DFT results

compound & space group & method & remark & formation energy per atom [eV/atom] \\
\hline
LiTaOsSi & F-43m & MS0 & - & -0.40 \\
Si3Ni2 & I4/mmm & GGA-PBEsol & - & -0.25 \\
Mn3GaN & P4/mmm & GGA-PBEsol & not the ground state; doubtful: the cells may be in different spin or electronic states, so their differences needn't come from the stated change & -0.40 \\
PtRhB$_{2}$ & I-4m2 & r2SCAN+D3(BJ)+SOC & - & -0.05 \\
ordered Mo$_{1.5}$W$_{0.5}$IrCu & C222 & RPA@r2SCAN & - & 0.10 \\
NaTlTe$_{2}$ & P-6m2 & SCAN & - & -0.50 \\
SrPbSn2O6 & Imm2 & HSE06 hybrid DFT & - & -1.86 \\
Ba$_{2}$HgIn & Fm-3m & r2SCAN+D4 & - & -0.56 \\
BaPdLiGa & R3m & GGA-PBEsol & - & -0.50 \\
PdAu$_{2}$In & P4/mmm & GGA-PBEsol & - & -0.30 \\
K2HgSiSe4 & I-42m & DFT-LDA & - & -0.79 \\
LiSbS2 & Pnma & SevenNet-0+D3(BJ) (machine-learned potential) & - & -0.79 \\